Compound & Symmetry & Case & Method & Remark & ω_max(Γ) [cm^-1] \\
\hline
In4Al3P6Sb & Cm & +3% shear strain between [001] and [010] & DFT-PBEsol & without LO-TO splitting & 426 \\